* orthorhombic ZnHOF in No. 31: RPA@r2SCAN formation energy -1.81 eV/atom
* RuCoAl in Cmcm, +1.6% biaxial strain in the (001) plane: optB88-vdW density of states within about 0.2 eV of the Fermi level 1.075 states/eV per atom, spin polarisation near the Fermi level -38.12 %, largest spin moment on one atom 1.616 μB
* In8P4As3Sb in P3m1: r²SCAN (remark: without LO-TO splitting) highest zone-center phonon 326 cm-1
* monoclinic K3MgCdBiO6 in No. 5: r2SCAN+rVV10 (remark: doubtful: it includes the strain energy of another functional's geometry) formation energy -1.73 eV/atom
* trigonal Hf2C in No. 164: r2SCAN-L density of states within about 0.2 eV of the Fermi level 0.669 states/eV per atom, mean Fermi velocity 3.352 10⁵ m/s
* BaZrF6 in Cmme: r²SCAN static dielectric constant 10.5
* tetragonal Ag2CdPbO4 in No. 121: SevenNet-0 (machine-learned potential) (remark: doubtful: the cell is unstable against strain in DFT) bulk modulus 71 GPa
* monoclinic MoW2Mn6Pt3 in No. 12: PBEsol mean distance from Mo to its 12 nearest neighbours 2.632 Å, mean distance from W to its 12 nearest neighbours 2.635 Å
* wolframite-type MgWO4 in No. 13, +1.6% biaxial strain parallel to (001), zero out-of-plane strain: r²SCAN (remark: without LO-TO splitting) highest zone-center phonon 902 cm-1 [observed: unstrained MgWO4 (wolframite, P2/c): highest zone-centre phonon 916.8 cm⁻¹ (highest Raman-active mode (Ag); infrared modes not listed, Raman spectroscopy)]
* Sn2Cd2STe2Se in Pm: rVV10 density of states within about 0.2 eV of the Fermi level 0.198 states/eV per atom
* tetragonal Zr4Ta4Ag3Au in No. 107: PBEsol longitudinal speed of sound in a polycrystal 4.331 km/s, transverse speed of sound in a polycrystal 2.160 km/s, elastic Debye temperature 272.2 K
* wurtzite BeO in No. 186, (11-20) plane strained biaxially by -1.5%: PET-MAD-S 1.6+D3(BJ) (machine-learned potential) energy relative to the unstrained cell 5.120 meV/atom, mean in-plane stress, positive in tension -8.106 GPa